HSE06 predicts that the Li-Li pair (Li_{Zn}–Li_{Zn}) in wurtzite zinc oxide (P63mc, hexagonal) (charge -1, spin 1/2, about C1 symmetry, nucleus: Zn with 4 O at 1.94 to 1.99 Å, 1.99 Å from the atom with the most spin) (remark: the isotropic part lacks core polarization) has an a_iso(⁶⁷Zn) of -19.3 MHz and a Zn-67 anisotropic HFCC A_dip (A∥ = A_iso + 2A_dip) of 2.17 MHz.